Crystal, Space group, System, Method, Theoretical widest gap in the density of states around EF [eV], Theoretical occupied-unoccupied gap [eV]
HgZn2SeTe2, "I-4m2, no. 119", "v(Zn)[0] center, 30-atom cell", LAK, 0.985, 0.000